Computed values

| Compound | Case | Functional | Remark | Bond length F-Hf (to the adsorbate) [Å] | Hydrogen-bond length from H to its acceptor (accepted from N) [Å] |
|---|---|---|---|---|---|
| β-Si3N4(0001) with 6.0 F and 6.0 NH per nm² | surface F atom (bonded to Hf of the adsorbate; accepting an H bond from N; 0.6 Å above the adsorbate-free surface's top heavy atom) beside reacted Hf(OMe)4 (turned into C4H12FHfO4 (with F from the slab, on Si)), 0.67 nm⁻² coverage | r²SCAN+rVV10 | other products may be lower | 2.00 | 1.84 |